Calculated properties

compound, symmetry, system, functional, remark, result, experiment
ZnGeCSe, I2_12_12_1, -, SevenNet-l3i5 (machine-learned potential), -, lowest Γ-point phonon frequency excluding acoustic modes (imaginary reported as negative) 91.77 cm-1, -
beta-Mg3As2, P-3m1, -, PW91, -, computed minimum direct band gap 0.835 eV, "Mg3As2 (cubic, Ia-3): band gap = 2.6 eV"
Al2GaPAs2, Cm, -, AM05, doubtful, effective mass of electrons 0.33 m_0, -
MgCdSe2, R3m, +1% biaxial strain in the (10-10) plane, r2SCAN meta-GGA, -, V/N 28 Å³ per atom, -